ωB97M-V//ωB97X-D3(BJ) gives the gas-phase dissociative electron attachment e⁻ + NEtMe → CH3CH2NCH2 + H⁻ (parent molecule: ethylmethylaminyl radical) (remark: not checked against measurements) a thermochemical threshold energy at 0 K of 0.71 eV.

B2GP-PLYP-D3(BJ)//ωB97X-D3(BJ) gives the gas-phase EI fragmentation pathway ZrHCl₂ + e⁻ → ZrCl₂ + H⁺ + 2e⁻ (remark: not checked against measurements) a thermochemical threshold energy at 0 K of 16.59 eV.

r2SCAN-D4//ωB97X-D3(BJ) gives the gas-phase dissociative ionization e⁻ + GeMe(OH)2 → Ge(OH)2⁺ + CH3 + 2 e⁻ (remark: not checked against measurements) a thermochemical threshold energy at 0 K of 10.50 eV.

ωB97M-V//ωB97X-D3(BJ) predicts that the fragmentation of gaseous AsH₂(OH) into AsH₂ and OH⁻ upon electron capture (remark: not checked against measurements) has a thermochemical threshold energy at 0 K of 1.54 eV.